Calculated properties

crystal; space group; system; theory; remark; result
monoclinic ordered Sc0.125Al0.875N; Cm, No. 8; Ag atom occupying an Al lattice site, an ordered alloy, on the 2a site with 4 N neighbours at a mean 1.91 Å; DFT (r2SCAN); the spin is unsure; "unpaired electrons (charge +1) 1; unpaired electrons (charge 0) 2; unpaired electrons (charge -1) 1; unpaired electrons (charge -2) 0.0; local moment on the Ag atom (charge +1, in its PAW sphere) 0.16 μB; local moment on the Ag atom (charge 0, in its PAW sphere) 0.41 μB"
cubic gallium arsenide; -; interstitial Mn atom, in the lowest form on its migration path; DFT (r2SCAN); "a rival form or path lies close; this method missed its lab check"; "lowest principal value of the elastic dipole (positive if it expands the crystal) (charge +1, Fermi level at the valence band top) 4.9 eV; middle principal value of the elastic dipole (positive if it expands the crystal) (charge +1, Fermi level at the valence band top) 7.4 eV; highest principal value of the elastic dipole (positive if it expands the crystal) (charge +1, Fermi level at the valence band top) 10.3 eV"
C; Fd-3m; Al on C's site next to a vacancy of C, net spin 1 μB at charge 0 and 2 μB at charge -1; hybrid DFT (HSE06); -; "transition level above valence band (0/-1) 1.35 eV; transition level below conduction band (0/-1) 3.95 eV"
additional C atom in a-Ru80P20; -; in one cell, at the highest saddle of the easiest endless path, with nearby atoms Ru 1.87, Ru 1.91, Ru 2.09, Ru 2.16, Ru 2.26, Ru 2.36 Å away, without zero-point energy; RPBE on rescaled r2SCAN geometries; "not checked against measurements; for H in metallic glasses such barriers are mostly above the measured ones; a learned potential made the glass"; "activation energy of permeation (per atom, from diamond) 1.67 eV; activation energy of diffusion 1.32 eV"
amorphous InGaZnO4 (cooled at 3 K/ps); -; "O atom (bonded to 1 In, 2 Ga and 1 Zn; 2.48 Å from the defect) at an O vacancy (charge +2; the missing O was bonded to 1 Ga and 2 Zn; nearest metals Zn at 2.1 Å, Ga at 2.1 Å, Zn at 2.9 Å, In at 2.9 Å and Ga at 3.1 Å)"; DFT (r2SCAN); "not checked against measurements; a learned potential made the glass; includes a lasting rearrangement of the glass; without the cell's charged background, about 0.2 eV higher per unit of positive charge; with the core hole its sign may differ"; "initial-state O 1s binding-energy shift (relative to its element's mean in the defect-free film) 0.44 eV; initial-state O 1s binding-energy shift (relative to the same atom without the defect) 0.29 eV"
SrO-terminated tetragonal SrTiO3(001), hydroxylated, bearing 3.3 μ2-OH between Sr pairs and 3.3 lattice OH per nm²; -; etch step *Ti + *OH + HF(g) + NH3(g) → *Ti-F + H2O(g) + NH3(g) (HF turning OH into H2O, with NH3 as the proton's relay, with its F going to Ti), 1.21 nm² cell; r2SCAN+rVV10; "the saddle covers only a later part of the step; the surface is metastable, as it has a lower form"; "Ti-F distance at the transition state (a bond that the reaction forms) 2.65 Å; N-H distance at the transition state (a bond that the reaction forms) 1.01 Å; O-H distance at the transition state (a bond that the reaction forms) 0.97 Å; F-H distance at the transition state (a bond that the reaction breaks) 2.74 Å; N-H distance at the transition state (a bond that the reaction breaks) 2.04 Å; O-Sr distance at the transition state (a bond that the reaction breaks, shorter of two) 2.62 Å"
m-hafnium oxide; -; interstitial F atom next to a Ca atom occupying a Hf lattice site, net spin 1 μB at charge -2 and 0 μB at charge -3, in a metastable form at charge -3; DD-r2SCAN; "one charge is never the lowest (negative U); the host also self-traps holes; such values missed their lab check"; emission width at 0 K (hole capture at charge -3) 0.55 eV
hexagonal molybdenum phosphide; P-6m2, No. 187; interstitial C atom, under 1 bar each of CH4 and H2, if no compound forms; RPBE on rescaled r2SCAN geometries; not checked against measurements; "log10 of the solubility in C atoms per host atom (100 °C) -59.1; log10 of the solubility in C atoms per host atom (400 °C) -30.5; log10 of the solubility in C atoms per host atom (800 °C) -16.9"
hexagonal lanthanum oxide; -; Y atom occupying a La lattice site next to a Hf atom occupying a La lattice site, charge 0, spin 1/2, about C1 symmetry, nucleus: O with 1 Y at 2.23 Å and 3 La at 2.34 to 2.59 Å, part of the defect, 4.9 Å from the atom with the most spin; PBEsol on HSE06 geometries; the sign means little, as η is near 1; quadrupole coupling eQVzz/h of ¹⁷O 0.94 MHz
near-interface Si dangling bond backed by three Si, Al2O3 on Si(001); -; 0.5 Å into the Si from interface 2, the lower (001) face of Si against Al2O3, total charge 0, reaction: among the atoms of Si-Cl + H2O, a step that breaks Si-Cl, Al-O and O-H and forms Si-O, Al-Cl and O-H; RPBE; "one path at one site in one model; not checked against measurements"; energy of the initial state relative to the neutral passivated site alone and H2O in the gas 0.87 eV
amorphous In-Ga-Zn-O (In:Ga:Zn = 5:1:3); -; Zn atom (bonded to 4 O at 1.91 to 2.12 Å), defect-free, quenched sample 6; DFT (r2SCAN); "such values missed their lab check; a learned potential made the glass"; "quadrupole coupling C_Q of ⁶⁷Zn 25.8 MHz; field-gradient asymmetry η 0.23"
decomposition of AlH(CH3)2* to AlH(CH3)* + CH3* on N(CH3)2-covered Al/Sc-terminated Al3Sc(111) at 4.3 N(CH3)2/nm²; -; 1.16 nm² cell; rev-vdW-DF2; "this method puts whole depositions too far uphill; the layer rearranges into a higher form than its reference, and a lower one may exist"; reaction energy (each species adsorbed separately) -0.07 eV